{"compound": "amorphous InGaZnO4 (cooled at 3 K/ps)", "system": "O atom (bonded to 3 In and 1 Zn; 3.32 Å from the defect) at an O vacancy (charge 0; the missing O was bonded to 2 In and 1 Zn; nearest metals In at 1.8 Å, In at 1.9 Å, Zn at 2.0 Å, Ga at 3.0 Å and Zn at 3.4 Å)", "method": "r2SCAN meta-GGA", "remark": "not checked against measurements; a learned potential made the glass; with the core hole its sign may differ", "initial-state chemical shift of the O 1s binding energy from its mean in the defect-free film [eV]": -0.28, "O 1s BE shift (initial state only, same atom, defective minus pristine) [eV]": 0.06}
{"compound": "amorphous gallium zinc oxide with an atomic Ga:Zn ratio of 2:1", "system": "O atom (bonded to 2 Ga and 1 Zn; 3.03 Å from the defect) at an O vacancy holding two H (charge +2; as one H on metal and a hydroxyl; the missing O was bonded to 3 Ga; nearest metals Ga at 1.6 Å, Ga at 2.0 Å, Ga at 2.3 Å, Zn at 3.1 Å and Ga at 3.2 Å)", "method": "r2SCAN meta-GGA", "remark": "not checked against measurements; a learned potential made the glass; without the cell's charged background, about 0.2 eV higher per unit of positive charge; with the core hole its sign may differ", "initial-state chemical shift of the O 1s binding energy from its mean in the defect-free film [eV]": -0.24, "O 1s BE shift (initial state only, same atom, defective minus pristine) [eV]": 0.18}